Calculated properties

wurtzite MnO (space group P63mc) by DFT-HSE06 -> calculated band gap 1.96 eV; vs measured: MnO (Fm-3m): band gap 3.6 eV (298 K)
Cs4Li2Cu4CoAlF24 (space group P1) by r2SCAN+U -> calculated band gap 1.37 eV